DFT results

hybrid DFT (HSE06) run on Sr2Zn2Sb2O in P6_3/mmc, neutral native strontium interstitial, 42-atom simulation cell (remark: doubtful) finished: net magnetic moment of the simulation cell (spin only) = 0.000 μB
hybrid DFT (HSE06) run on Ca2MgS3 in P-3m1, (10-10) surface, 10.1 Å film finished: VBM depth below vacuum = 5.73 eV
DFT (r2SCAN) run on Chevrel-phase Mo3S4, molybdenum-site manganese, sublattice concentration 1/12 finished: substitution energy = 0.58 eV
DFT-PBEsol run on BaCo2B2 in I4/mmm finished: DOS within ~0.2 eV of E_F = 0.380 states/eV per atom, G_H = 60.54 GPa, E_Hill = 152.7 GPa, elastic modulus C11 = 246.2 GPa, elastic modulus C12 = 71.81 GPa, elastic modulus C13 = 50.03 GPa
r²SCAN+SOC run on TiRu5Al4 in P4/mmm, neutral ruthenium-on-aluminum antisite (site 1 of 2), 40-atom simulation cell finished: DOS within ~0.4 eV of E_F = 0.631 states/eV per atom
DFT (r2SCAN) run on iron pernitride (FeN2) in Pnnm, (010) face, thickness t = 9.1 Å finished: mean distance to the closest neighbouring atom = 1.464 Å, film thickness (nucleus to nucleus) = 7.560 Å, minimum atomic pair distance r_min = 1.236 Å
DFT (r2SCAN) run on MgHf4Zr5 in P4/mmm, neutral hafnium vacancy (site 2 of 2), 40-atom simulation cell finished: average outward relaxation of the first-neighbor shell around the defect = -0.024 Å, largest atomic shift in the host crystal = 0.105 Å
mBJ run on CdZnGeO4 in Cmcm finished: calculated largest energy gap near the Fermi level = 3.556 eV, calculated HOMO-LUMO energy gap ΔE_HL = 3.556 eV
DFT (r2SCAN) run on ordered In0.5Al0.5As0.125P0.625Sb0.25 in P1 finished: ΔE_f = -0.43 eV atom⁻¹
DFT-PBEsol run on IrCo3Ni in Cm finished: longitudinal sound speed in the polycrystalline material = 5.831 km s⁻¹, polycrystalline shear wave velocity = 3.210 km s⁻¹, elastic Debye temperature θ_D = 472.7 K
DFT (LDA) run on Te2As2S in R-3m, nanosheet, thickness 1 layer finished: VBM depth below vacuum = 5.01 eV
DFT (r2SCAN) run on rhombohedral Bi2Se3 in R-3m, Ta substituting for Bi, 1 in 14 (remark: doubtful: the moment doesn't fit the electron count, so bands are partly filled on this k-mesh) finished: net magnetic moment of the simulation cell (spin only) = 1.5 μB, highest spin moment of any atom = 0.795 μB
PET-MAD-S 1.6 (machine-learned potential) run on ordered LaAs0.5Sb0.375P0.125 in I4/mmm finished: G_H = 38.61 GPa, E_Hill = 94.21 GPa, highest zone-center phonon frequency of the computed cell = 201.2 cm-1, La2AsSb–La2AsP mixing energy (P4/mmm endmembers as reference) = 3.055 meV/atom, ν_H = 0.220, longitudinal sound speed in the polycrystalline material = 4.227 km s⁻¹
DFT-PBEsol run on MoPt4Ni3 in C2/m, nickel-site copper (next to 4 Mo and 8 Pt), sublattice concentration 1/12 (remark: doubtful: it relaxed to a cell whose proportions differ from the given one's by over 8%) finished: substitution energy = 0.41 eV
hybrid DFT (HSE06) run on Ca2Pd2Bi (100) surface in P4/mbm, thickness t = 7.8 Å (remark: doubtful) finished: work function φ = 2.84 eV
DFT (r2SCAN) run on Y3Rh2NiIn3 in P-62m finished: DOS within ~0.2 eV of E_F = 0.588 states/eV per atom
PBEsol+SOC run on SmCuSb2 (100) surface in P4/nmm, thickness t = 4.3 Å finished: DOS within ~0.2 eV of E_F = 2.712 states/eV per atom, highest spin moment of any atom = 5.471 μB, largest magnitude of the atomic orbital moment μ_L = 1.986 μB
MACE-MPA-0 (machine-learned potential) run on Sc3ZrO6 in P2_1/m finished: G_H = 81.19 GPa, E_Hill = 211.4 GPa, ν_H = 0.302, longitudinal sound speed in the polycrystalline material = 7.762 km s⁻¹, polycrystalline shear wave velocity = 4.135 km s⁻¹, elastic Debye temperature θ_D = 613.6 K
HSEsol run on BaAg2Al2 (100) surface in P4/nmm, thickness t = 9.2 Å (remark: doubtful: it includes the strain energy of another functional's geometry) finished: specific surface energy = 0.83 J/m²
vdW-DF-cx run on NbRuGe (11-20) surface in P-6m2, thickness t = 10.6 Å finished: work function φ = 4.57 eV
DFT (r2SCAN) run on MgSc4Ir2Cu in R-3m finished: DOS within ~0.4 eV of E_F = 0.615 states/eV per atom
r²SCAN-L run on SrPdAgAs2 in P4/nmm finished: DOS within ~0.2 eV of E_F = 0.292 states/eV per atom
DFT (r2SCAN) run on MnAl5 (10-10) surface in P-62m, thickness t = 4.0 Å finished: total magnetic moment per atom = 0.58 μ_B/atom
HSEsol run on V2WCr3 (100) surface in Cmmm, thickness t = 4.1 Å finished: work function φ = 4.81 eV